Computed values

Calculations on free holes in magnesium orthovanadate [Cmce] with HSE06 with spin–orbit coupling yield a highest power factor over relaxation time (600 K) of 13 ×10¹⁰ W/(m K² s) and a highest power factor over relaxation time (900 K) of 15 ×10¹⁰ W/(m K² s).